First-principles data

r2SCAN+SOC gives orthorhombic Cr2MnAl (Immm, orthorhombic) a MAE/V of 0.082 MJ/m³ and a magnetocrystalline anisotropy (MCA) of 0.0094 meV per magnetic atom.
DFT (r2SCAN) gives La2IrB10 (Pbam) an Ir-site Vzz of -5.65 ×10²¹ V/m² and a ηQ(Ir) of 0.54.
DFT (r2SCAN) gives SrNiN (P4/mmm) a cohesive energy of 4.39 eV/atom and a theoretical density of 5.19 g cm⁻³.
DFT (r2SCAN) gives tetragonal V2CoPt (P4/mmm, tetragonal) a Pt-site Vzz of -1.17 ×10²¹ V/m² and a ηQ(Pt) of 0.00.
r2SCAN with HSE06 band edges gives Mo on V's site in GaVO4 (Cmcm) (in the growth that favours it most) (remark: further charges may be stable) a defect formation energy of the +1 charge state for EF at the valence band edge of -2.25 eV.
r2SCAN+rVV10 with HSE06 band edges gives O on F's site in In2GaF5 (C2/c) (site 4e at 0 0.84 0.25, in the growth that favours it most) an E_form (EF at midgap) of 0.38 eV.
DFT (r2SCAN) predicts that monoclinic CsRb3Hg2Sn2 (Pm, monoclinic) has a Hg-site Vzz of -60.6 ×10²¹ V/m² and a ηQ(Hg) of 0.34.
DFT (r2SCAN) predicts that orthorhombic CaAu2Zn5 (Immm, orthorhombic) has an Au-site Vzz of 16.7 ×10²¹ V/m² and a ηQ(Au) of 0.82.
DFT (r2SCAN) gives monoclinic LaY6Al2 (C2/m, monoclinic) a La-site Vzz of -8.40 ×10²¹ V/m², a ηQ(La) of 0.31, a magnitude of the La quadrupole coupling constant of 41.8 MHz, a maximum lanthanum nuclear quadrupole resonance (NQR) frequency of 8.87 MHz, an Al-site Vzz of 0.27 ×10²¹ V/m² and a ηQ(Al) of 0.50.
r2SCAN+rVV10 predicts that monoclinic Rb2Pm2NpS6 (C2/m, monoclinic) has an abs(ms) on Np (SOC, no 4f moments) of 2.77 μ_B.
r2SCAN+rVV10 predicts that the Mössbauer hyperfine parameters of 189Os in tetragonal Rb2OsO2Cl4 (I4/mmm, tetragonal) has an Os quadrupole coupling constant of -48.48 mm/s, an Os-site Vzz of -68.1 ×10²¹ V/m² and a ηQ(Os) of 0.00.
DFT (r2SCAN) predicts that the interface between Nb3Mg and SiO2 (remark: a learned potential made the glass) has an unrelaxed work of separation of 1.475 J m⁻².
r2SCAN+U gives tetragonal NiTaO4 (I41md, tetragonal) a Ni RMS displacement per axis at 298 K of 0.059 Å, a Ta RMS displacement per axis at 298 K of 0.065 Å and an O RMS displacement per axis at 298 K of 0.075 Å.
DFT (r2SCAN) predicts that monoclinic ZnTiNb2O8 (P2, monoclinic) has a Zn RMS displacement per axis at 0 K of 0.045 Å, a Ti RMS displacement per axis at 0 K of 0.041 Å, a Nb RMS displacement per axis at 0 K of 0.034 Å and an O RMS displacement per axis at 0 K of 0.055 Å.
r2SCAN with HSE06 band edges predicts that a K-for-Ba substitution in cubic Ba2PtZrO6 (Fm-3m, cubic) (growth conditions giving the lowest defect formation energy) (remark: further charges may be stable) has an E_form (EF at midgap) of -0.14 eV.
r2SCAN+rVV10 gives monoclinic Au2GaBr6 (C2/c, monoclinic) an Au-site Vzz of -18.9 ×10²¹ V/m², a ηQ(Au) of 0.25, a magnitude of the Au quadrupole coupling constant of 250 MHz and a maximum gold nuclear quadrupole resonance (NQR) frequency of 127 MHz.
r2SCAN+SOC predicts that monoclinic Cu2HfS3 (P21/m, monoclinic) (remark: The undoped crystal's own electrons and holes change the coefficient by 10 μV/K or more up to 10¹⁸ per cm³ at 600 K and up to 10¹⁹ at 900 K, and the second set's often at heavier doping and lower temperature too. Those values hang on the gap, and on giving electrons and holes the same relaxation time. r2SCAN usually makes a gap too narrow) has an intrinsic Seebeck coefficient at 900 K of 0 μV K⁻¹.
r2SCAN with HSE06 band edges gives Fe on Sb's site in LaPdSbO6 (P312) a (-1/-2) thermodynamic transition level below the conduction band edge of 0.83 eV.
r2SCAN+SOC predicts that TlBa2Cr2F11 (I4/mmm) has a MAE/V of -0.033 MJ/m³ and a magnetocrystalline anisotropy (MCA) of -0.027 meV per magnetic atom.
r2SCAN+rVV10 gives monoclinic Rb2ScNpS4 (P2/m, monoclinic) a mean atoms-in-molecules (AIM) charge on Rb of 0.79 e, a mean atoms-in-molecules (AIM) charge on Sc of 1.89 e, a mean atoms-in-molecules (AIM) charge on Np of 1.88 e and a mean atoms-in-molecules (AIM) charge on S of -1.34 e.
r2SCAN+SOC gives tetragonal Na2MnGe2Se6 (I4/mcm, tetragonal) a MAE/V of -0.011 MJ/m³ and a magnetocrystalline anisotropy (MCA) of -0.020 meV per magnetic atom.
DFT (r2SCAN) predicts that monoclinic AgMgP2O7 (C2, monoclinic) has a square root of the a-axis mean-square displacement of Ag at 298 K of 0.109 Å, a r.m.s. amplitude of vibration of silver parallel to the b axis at 298 K of 0.069 Å, a r.m.s. amplitude of thermal vibration of Ag along the c-axis at T = 298 K of 0.122 Å, a square root of the a-axis mean-square displacement of Mg at 298 K of 0.091 Å, a r.m.s. amplitude of vibration of magnesium parallel to the b axis at 298 K of 0.071 Å and a r.m.s. amplitude of thermal vibration of Mg along the c-axis at T = 298 K of 0.087 Å.
DFT (r2SCAN) gives MgCN2 (P63/mmc) (at 300 K) a frequency at 50% cumulative lattice thermal conductivity of 162 1/cm and a frequency at 90% cumulative lattice thermal conductivity of 280 1/cm.
r2SCAN+rVV10 with HSE06 band edges gives a Eu-for-Tm substitution in tetragonal TmOI (P4/nmm, tetragonal) (growth conditions giving the lowest defect formation energy) a defect formation energy of the 0 charge state for EF at the valence band edge of 0.84 eV.
r2SCAN+SOC gives orthorhombic ZrNi5 (Cmmm, orthorhombic) a MAE/V of 0.063 MJ/m³ and a magnetocrystalline anisotropy (MCA) of 0.0071 meV per magnetic atom.
HSE06+SOC gives holes in CsCu2ICl2 (P21/m) a Seebeck coefficient α for a doping density of 1e+18/cm³ at 900 K of 731 μV K⁻¹, a Seebeck coefficient α for a doping density of 1e+19/cm³ at 900 K of 533 μV K⁻¹, a Seebeck coefficient α for a doping density of 1e+20/cm³ at 900 K of 335 μV K⁻¹ and a Seebeck coefficient α for a doping density of 1e+21/cm³ at 900 K of 139 μV K⁻¹.
DFT (r2SCAN) predicts that tetragonal CaHfZn (P4/nmm, tetragonal) has a total density of states (TDOS) at EF of 0.68 per eV per atom and an unrenormalised electronic heat capacity coefficient of 4.83 mJ/(mol K²).
r2SCAN+rVV10 predicts that rhombohedral PtTe (R-3m, rhombohedral) has a Pt-site Vzz of 2.98 ×10²¹ V/m² and a ηQ(Pt) of 0.00.
r2SCAN+SOC gives monoclinic Mn2PtAu4 (C2/m, monoclinic) a MAE/V of 0.74 MJ/m³, a magnetocrystalline anisotropy (MCA) of 0.27 meV per magnetic atom, an anisotropy field Ba of 2.1 T, a hardness parameter κ of 1.09 and an upper bound on (BH)_max of 156 kJ/m³.
DFT (r2SCAN) predicts that CrMn2FeN (P4/mmm) has a universal elastic anisotropy (AU) of 2.1.
hybrid DFT (HSE06) gives an O vacancy in a-Si40N40O20 (remark: this method missed its lab check in oxides; a learned potential made the glass; only 6 of 12 sites gave a value) a σ of the vertical level E − EV over sites, q = +1 → +2 of 0.46 eV.
DFT (r2SCAN) predicts that orthorhombic Cd2ZnO3 (Imm2, orthorhombic) has a square root of the a-axis mean-square displacement of O at 298 K of 0.111 Å, a r.m.s. amplitude of vibration of oxygen parallel to the b axis at 298 K of 0.105 Å and a r.m.s. amplitude of thermal vibration of O along the c-axis at T = 298 K of 0.114 Å.